crystal & symmetry & case & functional & remark & energy per atom referenced to the Cm atomic arrangement [meV atom⁻¹] \\
\hline
ordered In$_{0.5}$Ga$_{0.25}$Al$_{0.25}$N & P1 & P1 chemical order, 56% hetero-pairs & DFT-LDA & doubtful: it includes the strain energy of another functional's geometry & 0.603 \\